Calculated properties

## trigonal MnFe<sub>2</sub>Co<sub>4</sub>Pd<sub>2</sub> (P3m1), substitutional Ni impurity at the Pd site (site 2 of 2), 25% Ni doping
r²SCAN results
lattice constant a: 2.649 Å
lattice constant c: 18.25 Å
mean distance from the doped site to its 12 nearest neighbours: 2.564 Å
change in volume per atom: -2.082 %

## CdAs2 (I4122), Pd substituting for Cd, 1 in 16
r²SCAN results
lattice constant a: 8.024 Å
lattice constant c: 4.693 Å
mean distance from the doped site to its 4 nearest neighbours: 2.513 Å
change in volume per atom: -1.005 %

## monoclinic MgLa<sub>2</sub>TiO<sub>6</sub> (C2/m), substitutional F impurity at the O site (5-fold site), substituted fraction x = 1/18
r²SCAN results
lattice constant a: 9.617 Å
lattice constant b: 5.584 Å
lattice constant c: 5.618 Å
mean distance from the doped site to its 2 nearest neighbours: 2.120 Å
change in volume per atom: 1.167 %

## β-Al2TiO5 (Cmcm), S substituting for O (next to 2 Al and 1 Ti), 1 in 30
HSE results
lattice constant a: 3.482 Å
lattice constant b: 9.601 Å
lattice constant c: 10.12 Å
mean distance from the doped site to its 3 nearest neighbours: 2.243 Å
change in volume per atom: 4.591 %

## CsCl-type IrAl, substitutional Li impurity at the Al site, substituted fraction x = 1/16
r²SCAN results
lattice constant a: 2.985 Å
mean distance from the doped site to its 8 nearest neighbours: 2.605 Å
change in volume per atom: -0.871 %

## monoclinic AuGaS<sub>2</sub> (Cc), substitutional Ge impurity at the Ga site, substituted fraction x = 1/8
HSE results
lattice constant a: 8.615 Å
lattice constant b: 8.792 Å
lattice constant c: 6.396 Å
mean distance from the doped site to its 4 nearest neighbours: 2.439 Å
change in volume per atom: 1.370 %

## monoclinic HgZn<sub>3</sub>S<sub>4</sub> (Pm), substitutional Cl impurity at the S site (site 5 of 8), substituted fraction x = 1/16
r²SCAN results
lattice constant a: 6.775 Å
lattice constant b: 3.888 Å
lattice constant c: 12.96 Å
mean distance from the doped site to its 4 nearest neighbours: 2.587 Å
change in volume per atom: 1.372 %

## rhombohedral Pb<sub>7</sub>S<sub>6</sub>Te (R-3m)
r²SCAN results
lattice constant a: 4.281 Å
lattice constant c: 73.32 Å

## trigonal In<sub>4</sub>Au<sub>3</sub>SnBi (P3m1), substitutional Ge impurity at the In site (site 4 of 4), substituted fraction x = 1/16
r²SCAN results
lattice constant a: 4.652 Å
lattice constant c: 11.88 Å
mean distance from the doped site to its 10 nearest neighbours: 3.182 Å
change in volume per atom: -0.505 %

## tetragonal MnCo<sub>2</sub>Sn (P4/mmm)
r²SCAN results
lattice constant a: 4.131 Å
lattice constant c: 3.114 Å

## tetragonal WMn<sub>2</sub>Si (P4/mmm), substitutional Ga impurity at the Si site, substituted fraction x = 1/8
r²SCAN results
lattice constant a: 4.033 Å
lattice constant c: 2.957 Å
mean distance from the doped site to its 8 nearest neighbours: 2.540 Å
change in volume per atom: 0.660 %

## Au2Ag5Al (Pbam)
r²SCAN results
lattice constant a: 5.746 Å
lattice constant b: 11.49 Å
lattice constant c: 4.122 Å